Computed values

At the r²SCAN level, Zr$_{6}$C$_{5}$O in C2/m shows a reflectivity for light of wavelength 450 nm of 34 %, a reflectivity for light of wavelength 550 nm of 32 %, a reflectivity for light of wavelength 633 nm of 29 % and a reflectivity for light of wavelength 650 nm of 29 %.
At the r²SCAN+rVV10 level, TaPtS$_{5}$ in Cmcm shows a reflectivity for light of wavelength 450 nm of 38 %, a reflectivity for light of wavelength 550 nm of 38 %, a reflectivity for light of wavelength 633 nm of 34 % and a reflectivity for light of wavelength 650 nm of 34 %.
At the r²SCAN level, SmZn5 in P6/mmm shows a reflectivity for light of wavelength 450 nm of 56 %, a reflectivity for light of wavelength 550 nm of 55 %, a reflectivity for light of wavelength 633 nm of 53 % and a reflectivity for light of wavelength 650 nm of 53 %.
At the r²SCAN level, Bi$_{6}$AsO$_{12}$ in R$\bar{3}$ shows a reflectivity for light of wavelength 450 nm of 20 %, a reflectivity for light of wavelength 550 nm of 18 %, a reflectivity for light of wavelength 633 nm of 15 % and a reflectivity for light of wavelength 650 nm of 15 %.